Q: What does r2SCAN give for the Zr12AgAl3(100) surface (P4/mmm)?
A: The surface energy is 1.74 J/m2.

Task: estimate the r2SCAN result for the TiTaAl6(112) surface (P4/mmm).
Answer: surface energy 1.74 J/m2

Q: What does r2SCAN+D4 give for the Sb4TeSe2(0001) surface (R-3m)?
A: The surface energy is 0.17 J/m2.

Q: What does r2SCAN+rVV10 give for the Ba2NdAlO5(101) surface (P2_1)?
A: The surface energy is 1.17 J/m2.

Task: estimate the r2SCAN+rVV10 result for the Cu2ZnSnTe2Se2(11-1) surface (C2).
Answer: surface energy 0.51 J/m2

Q: What does r2SCAN give for the (001) surface of Tl5NdS4 (C2/m)?
A: The surface energy is 0.08 J/m2.

Task: estimate the r2SCAN+rVV10 result for the ordered HgGe0.5Si0.5As2(110) surface (I-4).
Answer: surface energy 0.79 J/m2

Task: estimate the r2SCAN+rVV10 result for the AgInSnS4(121) surface (Imma).
Answer: surface energy 0.59 J/m2